Simulation summary

Compound; Space group; System; Method; Remark; Result
solid Zn(C14H24N)(C5Me5) (C14H24N has SMILES Cc1c(C)c(C)[c-](CCCN(C)C)c1C); -; molecular solid crystallizing in P21/c, primitive cell containing 4 formula units; rev-vdW-DF2; -; "ρ_calc 1.232 g/cc; lattice parameter along the unique axis 16.371 Å"
organosilicate glass (SiCOH) with one methyl group to three Si (modelled as Si30C10O55H30); -; one CO molecule; transition-state theory on r2SCAN on r2SCAN+rVV10 geometries; "not checked against measurements; the glass is a bond-switching model; uncertain by an order of magnitude or more; a real film may be far more permeable; in some cells the gas only turns or shifts at the saddle, or the top is approximate, as no saddle converged, or a lower path may be missing"; "5-cell median of log₁₀ permeability at 25 °C in the dilute limit, with permeability in mol·m/(m²·s·Pa) -26.0; 5-cell median of log₁₀ permeability at 200 °C in the dilute limit, with permeability in mol·m/(m²·s·Pa) -21.8; 5-cell median of log₁₀ permeability at 400 °C in the dilute limit, with permeability in mol·m/(m²·s·Pa) -19.7"
amorphous mixed oxide of indium, gallium and zinc in the atomic proportions 2:1:1; -; "O atom (bonded to 2 In, 1 Ga and 1 Zn; 3.59 Å from the defect) at an O vacancy holding two H (charge 0; as two H on metals; the missing O was bonded to 3 In and 1 Zn; nearest metals In at 2.0 Å, In at 2.2 Å, In at 2.3 Å, Zn at 3.1 Å and Ga at 3.6 Å)"; HSE06 on r2SCAN geometries; "such values missed their lab check; a learned potential made the glass"; ¹⁷O quadrupole coupling C_Q (eQV_zz/h) -1.31 MHz
reactant complex of the gas-phase abstraction Ni(acac)2 + OH → Ni(CH3C(O)CHC(CH2)O)(acac) + H2O; -; "quartet; acac: acetylacetonate"; ωB97M-V//ωB97X-D3(BJ); "not checked against measurements; a ground state's spin is unsure"; enthalpy minus the summed enthalpies of the isolated reactants, all at 298 K -78.3 kJ mol⁻¹
clean (001) surface of silicon with 2×1 periodicity; -; "reaction C2H4(g) → C2H4* (addition to dangling bonds; one C atom bonds to each site) at the two atoms of one dimer (bare Si and bare Si), 2.36 nm² surface cell"; rev-vdW-DF2//r2SCAN+rVV10; not checked against measurements; "E_ads of the unreacted molecule (negative = bound) -0.74 eV; reaction energy ΔE, separated reactants → product -2.07 eV"
zinc-blende BP; F-43m; O on P's site, neutral, 1 unpaired electron, 1e20 defects/cm³; r2SCAN + T-matrix and Boltzmann transport; "this method missed its lab check; leaves out scattering by the defect's spin or reorientation"; "average inverse relaxation time for phonon-defect scattering at 1.5 THz 0.073 ns⁻¹; average inverse relaxation time for phonon-defect scattering at 2 THz 0.23 ns⁻¹; average inverse relaxation time for phonon-defect scattering at 3 THz 1.2 ns⁻¹; average inverse relaxation time for phonon-defect scattering at 4 THz 4.4 ns⁻¹; average inverse relaxation time for phonon-defect scattering at 6 THz 34 ns⁻¹; average inverse relaxation time for phonon-defect scattering at 8 THz 57 ns⁻¹"
amorphous HfO2 with 6.7 OH per nm²; -; C atom (bonded to H, O and C, and to O of the surface) of intact adsorbed butanal, coverage 0.84 per nm²; PBEsol ΔSCF on r2SCAN+rVV10 geometries; "not checked against measurements; one small patch, and a learned potential made the glass; a bond of the surface opens"; core-level C 1s binding-energy shift (relative to C bonded to H, O and C in gaseous butanal) -1.35 eV
elementary step AlH(CH₃)₂F* → Al(CH₃)₂F* + H* on the Al termination of RuAl(100) at 13.0 nm⁻² F precoverage; -; surface cell area 1.07 nm²; rev-vdW-DF2; "this method puts whole depositions too far uphill; the surface itself rearranges; the layer rearranges into a higher form than its reference, and a lower one may exist; an adsorbed state may be short-lived"; reaction energy for separately adsorbed reactants and products 0.32 eV